Simulation summary

1. the reaction Ir(CH2CHCH2)(CO)3* → Ir(CH2CHCH2)(CO)2* + CO* on Ir(211) precovered with 7.7 NH per nm², 1.82 nm² cell: harmonic transition-state theory on r²SCAN+rVV10//rev-vdW-DF2 (remark: the same calculation in rev-vdW-DF2 missed its lab check on clean surfaces' barriers; an adsorbed state may be short-lived; it may split as it lands; may be too fast, as any rise to the separated fragments isn't counted) log10(kf/s⁻¹) at 200 °C 12.7, log10(kf/s⁻¹) at 300 °C 12.7, log10(kf/s⁻¹) at 400 °C 12.7
2. MoO(OH)Br2(ads) → MoOBr2(ads) + OH(ads) on Mo5Si3(110) with Si termination: harmonic transition-state theory on rev-vdW-DF2 (remark: this method missed its lab check on barriers) log10(kf/s⁻¹) at 200 °C 10.3, log10(kf/s⁻¹) at 300 °C 11.0, log10(kf/s⁻¹) at 400 °C 11.4, base-10 logarithm of the per-site reverse rate constant in s⁻¹ at 300 °C and unit coverages 9.5
3. reaction Si3H8* → SiH3SiH2* + SiH3* on Si-terminated tetragonal WSi2(112) precovered with 14.5 F per nm², slab cell with a surface area of 1.24 nm²: harmonic transition-state theory on optB88-vdW//rev-vdW-DF2 (remark: the same calculation in rev-vdW-DF2 missed its lab check on clean surfaces' barriers; the surface itself rearranges; the layer rearranges into a lower form than its reference; the layer has a lower arrangement that the search missed; counts from the reactant's rearranged layer; may include a further rebuilding of the surface; a lower path may have been missed; only an estimate, as no saddle converged) log10(kf/s⁻¹) at 200 °C -17.0, log10(kf/s⁻¹) at 300 °C -12.2, log10(kf/s⁻¹) at 400 °C -8.9
4. reaction Ru(PhEt)(chd)* → Ru(PhEt)* + chd* on Ru(10-15) precovered with 5.9 O per nm², 1.69 nm² cell, PhEt: ethylbenzene, chd: 1,3-cyclohexadiene: harmonic transition-state theory on RPBE//rev-vdW-DF2 (remark: a bond is so stretched that an adsorbate may be little more than its pieces; the layer rearranges into a higher form than its reference, and a lower one may exist; the barrier may be far too high, as the path may not begin at the reactant's lowest pose; the search may have missed a lower arrangement of the layer; only an estimate, as no saddle converged; may be too fast, as any rise to the separated fragments isn't counted; the reactant is unbound in this method, so this means little) log10(kf/s⁻¹) at 200 °C 13.0, log10(kf/s⁻¹) at 300 °C 13.1, log10(kf/s⁻¹) at 400 °C 13.1
5. reaction Mo(CH2CHCH2)Cp(CO)2* → Mo(CH2CHCH)Cp(CO)2* + H* on Mo(110) precovered with 9.1 NH per nm², slab cell with a surface area of 1.75 nm²: harmonic transition-state theory on optB88-vdW//rev-vdW-DF2 (remark: the same calculation in rev-vdW-DF2 missed its lab check on clean surfaces' barriers; the layer has a lower arrangement that the search missed; the layer rearranges into a higher form than its reference, and a lower one may exist; may be too fast, as any rise to the separated fragments isn't counted) log10(kf/s⁻¹) at 200 °C 2.2, log10(kf/s⁻¹) at 300 °C 4.1, log10(kf/s⁻¹) at 400 °C 5.4, log10 of the unblocked reaction probability per gas-surface encounter at 300 °C (no blocking by the layer) 0.0
6. CH2CHNH2* → CHCHNH2* + H* on the Al-terminated NiAl(100) surface: harmonic transition-state theory on r²SCAN+rVV10//rev-vdW-DF2 (remark: the same calculation in rev-vdW-DF2 missed its lab check on barriers) log10(kf/s⁻¹) at 200 °C 0.1, log10(kf/s⁻¹) at 300 °C 2.4, log10(kf/s⁻¹) at 400 °C 4.0, base-10 logarithm of the per-site reverse rate constant in s⁻¹ at 300 °C and unit coverages -0.5, log10 of the fraction of gas-phase collisions with the surface that lead to reaction at 300 °C 0.0
7. surface reaction SiOC(CF3)(CHC(CF3)(O))(ads) → hfac(ads) + Si(ads) on Rh(100), hfac: hexafluoroacetylacetonate: harmonic transition-state theory on r²SCAN+rVV10//rev-vdW-DF2 (remark: the same calculation in rev-vdW-DF2 missed its lab check on barriers; the barrier may be too low, as DFT didn't follow the whole path) log10(kf/s⁻¹) at 200 °C 7.2, log10(kf/s⁻¹) at 300 °C 8.2, log10(kf/s⁻¹) at 400 °C 8.9, base-10 logarithm of the per-site reverse rate constant in s⁻¹ at 300 °C and unit coverages 3.9
8. reaction Al(CH3CH(CH2)CH3)2(iPr-amd)* → Al(CH3CH(CH2)CH3)(iPr-amd)* + CH3CH(CH2)CH3* on Al/Cu-terminated η2-CuAl(001) (axes b < c < a), iPr-amd: N,N'-diisopropylacetamidinate: harmonic transition-state theory on optB88-vdW//rev-vdW-DF2 (remark: the same calculation in rev-vdW-DF2 missed its lab check on barriers) log10(kf/s⁻¹) at 200 °C 10.1, log10(kf/s⁻¹) at 300 °C 10.7, log10(kf/s⁻¹) at 400 °C 11.2, base-10 logarithm of the per-site reverse rate constant in s⁻¹ at 300 °C and unit coverages 0.8, log10 of the fraction of gas-phase collisions with the surface that lead to reaction at 300 °C 0.0